| Formula | Space group | System | Method | Remark | Result |
|---|---|---|---|---|---|
| NbMoCr3C2 | Cm | - | OFR2 | - | near-Fermi-level density of states (DOS, window half-width ≈ 0.4 eV) 0.669 states/eV per atom; alloy formation enthalpy from the C2/m parent compounds Mo2Cr3C2 and Nb2Cr3C2 3.934 meV atom⁻¹ |
| monoclinic barium iridate | C2/m | Ir-site Cu (CuIr) (site 2 of 4), 1 out of 6 | DFT (PBEsol) | - | near-Fermi-level density of states (DOS, window half-width ≈ 0.4 eV) 0.572 states/eV per atom; electron spin polarization in an energy window around EF -1.44 %; total spin moment per cell 0.977 Bohr magnetons; largest on-site spin moment 0.350 Bohr magnetons |
| Ni5ZnP | P4/mmm | P-site C (CP), 1 out of 4 | r2SCAN meta-GGA | - | near-Fermi-level density of states (DOS, window half-width ≈ 0.4 eV) 0.921 states/eV per atom |
| Hf2Ir2CoNiAl2 | P-4m2 | Ir-site Pt (PtIr) (site 1 of 2), 1 out of 8 | r2SCAN meta-GGA | doubtful | near-Fermi-level density of states (DOS, window half-width ≈ 0.4 eV) 0.362 states/eV per atom; electron spin polarization in an energy window around EF 33.90 %; total spin moment per cell 5.377 Bohr magnetons; largest on-site spin moment 1.480 Bohr magnetons |
| 2H-tantalum diselenide | - | Ta-site Al (AlTa), 1 out of 8 | r2SCAN meta-GGA | doubtful: the cells may differ in a second way, such as a distortion that only some of them made, so their differences needn't come from the stated change | near-Fermi-level density of states (DOS, window half-width ≈ 0.4 eV) 0.468 states/eV per atom |
| Zr3NiCu2Al3 | P-62m | - | r2SCAN meta-GGA | - | near-Fermi-level density of states (DOS, window half-width ≈ 0.4 eV) 0.522 states/eV per atom |
| MgZnRhO4 | Imma | Ir substituting for Rh, 1 in 4 | DFT (PBEsol) | - | near-Fermi-level density of states (DOS, window half-width ≈ 0.4 eV) 0.536 states/eV per atom; electron spin polarization in an energy window around EF -10.67 %; total spin moment per cell 1.691 Bohr magnetons; largest on-site spin moment 0.555 Bohr magnetons |
| Sc3Ir2Zn | P4/mmm | neutral Ir-on-Zn antisite, 24-atom cell | DFT (PBEsol) | - | near-Fermi-level density of states (DOS, window half-width ≈ 0.4 eV) 0.460 states/eV per atom |